Computed values

* FePtNi$_{2}$ [I4/mmm], neutral Pt$_{Ni}$ (site 2 of 2), 48-site supercell, all Δμ = 0 relative to the elemental phases: GGA-PBEsol formation energy 0.04 eV
* Pd$_{5}$Au$_{2}$Sb [C2/m], neutral O$_{i}$, 32-site supercell, all Δμ = 0 relative to the elemental phases: LDA (remark: doubtful: it includes the strain energy of another functional's geometry) formation energy 0.04 eV
* Ca$_{2}$Pd$_{3}$Au [R$\bar{3}$m], neutral C$_{i}$, 24-site supercell, all Δμ = 0 relative to the elemental phases: r²SCAN formation energy 2.19 eV
* Rh$_{3}$Pt [P6$_{3}$/mmc], neutral V$_{Pt}$, supercell size: 24 atoms, chemical potential limit: Pt-rich: GGA-PBEsol formation energy 1.76 eV
* Be$_{2}$Hg$_{5}$Te$_{7}$ [Cm], neutral V$_{Hg}$ (site 4 of 5), 42-site supercell, all Δμ = 0 relative to the elemental phases: GGA-PBEsol formation energy 0.92 eV
* Zr$_{5}$Ru$_{6}$Al [Immm], neutral V$_{Zr}$ (site 3 of 3), 24-site supercell, all Δμ = 0 relative to the elemental phases: HSE06 (remark: doubtful: it includes the strain energy of another functional's geometry) formation energy 5.66 eV
* SrMg$_{8}$Zn$_{4}$ [C2/m], neutral Mg$_{i}$, 26-site supercell, all Δμ = 0 relative to the elemental phases: GGA-PBEsol (remark: doubtful) formation energy 1.23 eV
* Pd$_{3}$NiSi$_{4}$ [Pm], neutral V$_{Pd}$ (site 2 of 3), 32-site supercell, all Δμ = 0 relative to the elemental phases: MS0 (remark: doubtful: it includes the strain energy of another functional's geometry) formation energy 2.65 eV